{"formula": "Pu2N2Te", "sg": "I4/mmm", "xc": "DFT (r2SCAN)", "mean atomic volume [Å3/atom]": 19.4}
{"formula": "MoFe4Ir", "sg": "F-43m", "xc": "DFT (r2SCAN)", "unscreened free-electron (Drude) plasma energy [eV]": 3.51, "lowest plasmon excitation energy [eV]": 17.04, "solar absorptance of an opaque sample [%]": 37, "light transmittance τv of a 10 nm layer [%]": 12, "average interband contribution to Im(ε) in the 800–2500 nm range": 51}